| Formula | Case | Method | Vacuum-referenced highest occupied level of the reacted slab once any volatile product has desorbed [eV] | Lowest unoccupied energy level of the product slab with respect to vacuum, without any gaseous by-product [eV] | Δμ_⊥ per cell after the step vs. the surface before it (positive outward, any gas product removed) [e Å] |
|---|---|---|---|---|---|
| α-cristobalite SiO2(101) with 4.9 single silanols per nm² | reaction O-SiMe(OMe)2* + H2O → O-SiMe(OH)(OMe)* + MeOH (co-reactant's ligand exchange; following O-H* + SiMe(OMe)3 → O-SiMe(OMe)2* + MeOH; the grafted Si is bonded to one O of the surface), 1.63 nm² cell | r²SCAN+rVV10 | -7.31 | -1.43 | -0.47 |